Computed values

| Compound | Symmetry | System | Method | Remark | Result |
|---|---|---|---|---|---|
| Hf₂Pt₂AlSb | I4̄2d | electron carriers | r2SCAN + spin-orbit coupling | The undoped crystal's own electrons and holes change the coefficient by 10 μV/K or more up to 10¹⁸ per cm³ at 900 K, and the second set's often at heavier doping and lower temperature too. Those values hang on the gap, and on giving electrons and holes the same relaxation time. HSE06 gives these bands a gap of 1.24 eV | Seebeck coefficient at 900 K (doping 1e+18 per cm³) -576 μV/K; Seebeck coefficient at 900 K (doping 1e+19 per cm³) -511 μV/K; Seebeck coefficient at 900 K (doping 1e+20 per cm³) -319 μV/K; Seebeck coefficient at 900 K (doping 1e+21 per cm³) -147 μV/K |
| CdAlBiTe | R3m | electron carriers | HSE06 + spin-orbit coupling | - | Seebeck coefficient at 900 K (doping 1e+18 per cm³) -95 μV/K; Seebeck coefficient at 900 K (doping 1e+19 per cm³) -103 μV/K |